{"compound": "monoclinic ZrO2", "system": "Zr-site vanadium, charge -1, spin 1, about C1 symmetry, nucleus: V with 7 O at 2.02 to 2.33 Å, part of the defect and with the most spin", "method": "hybrid DFT (HSE06)", "net unpaired spin inside the atomic Voronoi polyhedron [electrons]": 1.893, "s contribution to the site's PAW-sphere spin magnetisation [electrons]": 0.010, "site-projected net spin of p character (PAW sphere) [electrons]": 0.013, "d-projected spin magnetization within the atom's PAW sphere [electrons]": 1.838}
{"compound": "HfZrO4 (hafnium zirconium oxide)", "space_group": "Pc, No. 7", "system": "pair made of O-site F and O-site F, polar orthorhombic phase, Hf and Zr in alternate (001) planes, charge -1, spin 1/2, on the O site with 1 Hf and 2 Zr at a mean 2.11 Å and the O site with 1 Hf and 2 Zr at a mean 2.11 Å, about C1 symmetry, nucleus: F with 1 Hf at 2.19 Å, 2 Zr at 2.20 to 2.34 Å and 1 O at 2.49 Å, part of the defect, 2.2 Å from the atom with the most spin", "method": "hybrid DFT (HSE06)", "remark": "this charge is never the stable one", "net unpaired spin inside the atomic Voronoi polyhedron [electrons]": 0.058, "site-projected net spin of p character (PAW sphere) [electrons]": 0.011}
{"compound": "4H-SiC", "system": "pair made of a C-on-Si antisite and Si-site vanadium, 4H polytype, charge -1, spin 1, on the quasi-cubic site of Si and the quasi-cubic site of Si, about C1 symmetry, nucleus: Si with 4 C at 1.83 to 1.90 Å, 3.13 Å from the atom with the most spin", "method": "r²SCAN on HSE06 geometries", "net unpaired spin inside the atomic Voronoi polyhedron [electrons]": 0.012}
{"compound": "InP (indium phosphide)", "system": "In-site Pt, charge +1, spin 1, about Cs symmetry, nucleus: In with 4 P at 2.55 to 2.60 Å, 4.13 Å from the atom with the most spin, mean of 2 alike", "method": "r²SCAN on HSE06 geometries", "remark": "the ground state is unsure", "net unpaired spin inside the atomic Voronoi polyhedron [electrons]": 0.024}
{"compound": "baddeleyite-type HfO2", "system": "pair made of Hf-site Nb and an O vacancy defect, charge -2, spin 1/2, on the O site with 4 Hf at a mean 2.20 Å, about C1 symmetry, nucleus: Hf with 6 O at 2.10 to 2.22 Å, 3.09 Å from the atom with the most spin", "method": "PBEsol on HSE06 geometries", "net unpaired spin inside the atomic Voronoi polyhedron [electrons]": 0.035}
{"compound": "Si", "system": "pair made of a substitutional Sn impurity and a substitutional Te impurity, charge +1, spin 1/2, about C3v symmetry, nucleus: Si with 4 Si at 2.35 to 2.36 Å, 4.47 Å from the atom with the most spin, mean of 3 alike", "method": "hybrid DFT (HSE06)", "remark": "probably depends on the cell's size", "net unpaired spin inside the atomic Voronoi polyhedron [electrons]": 0.002, "s contribution to the site's PAW-sphere spin magnetisation [electrons]": 0.002}
{"compound": "GaN (gallium nitride)", "system": "W interstitial, charge +1, spin 1/2, about Cs symmetry, nucleus: Ga with 4 N at 1.89 to 1.98 Å and 1 W at 2.71 Å, 2.71 Å from the atom with the most spin", "method": "hybrid DFT (HSE06)", "net unpaired spin inside the atomic Voronoi polyhedron [electrons]": 0.018, "s contribution to the site's PAW-sphere spin magnetisation [electrons]": -0.001, "site-projected net spin of p character (PAW sphere) [electrons]": -0.003, "d-projected spin magnetization within the atom's PAW sphere [electrons]": 0.012}
{"compound": "hexagonal La2O3", "space_group": "P-3m1, No. 164", "system": "pair made of La-site Y and La-site Y, charge -1, spin 1/2, about C1 symmetry, nucleus: Y with 7 O at 2.22 to 2.95 Å, part of the defect, 5.26 Å from the atom with the most spin", "method": "DD-PBE0 on HSE06 geometries", "remark": "the defect's images may have set the spin's place", "net unpaired spin inside the atomic Voronoi polyhedron [electrons]": 0.044}